Computed values

When the magnesium vanadium oxide Mg$_{2}$V$_{3}$O$_{8}$ (space group C2/m) is calculated with DFT (PBEsol), the cell volume per atom is 10.2 Å³ per atom.
When LaYSbBi (space group R3m) (ε_[11$\bar{2}$0] = -1%, uniaxial) is calculated with HISS+SOC, the average DOS within approximately ±0.2 eV of the Fermi level is 0.106 states/eV per atom.
When the strontium zirconium oxide Sr$_{4}$Zr$_{3}$O$_{10}$ (space group I4/mmm) (ε_[100] = +2%, uniaxial) is calculated with TM, the CBM effective mass is 0.53 mₑ.
When Cu$_{4}$P$_{3}$S$_{4}$ (space group P$\bar{1}$) (cell parameters taken from Cu$_{4}$P$_{3}$Se$_{4}$) is calculated with hybrid DFT (HSE06), the theoretical VBM–CBM gap is 2.00 eV.
We ran PET-OMat-S+D3(BJ) (machine-learned potential) on the tin hafnium bromide SnHfBr$_{6}$ (space group C2/m) (remark: without LO-TO splitting) and found that its ω$_{max}$(Γ) is 199 cm^-1.
We ran hybrid DFT (HSE06) on Pb$_{3}$SnSeTe$_{2}$S (space group Pmm2) (Pmm2 ordering, 62% unlike pairs) and found that its cell volume per atom is 31.9 Å³ per atom.
When HfCuPb (space group Pnma) is calculated with DFT (r2SCAN), the cell volume per atom is 19.4 Å³ per atom.
We ran SOGGA on GdLa2O4Cl (space group P4/mmm) and found that its cell volume per atom is 17.8 Å³ per atom.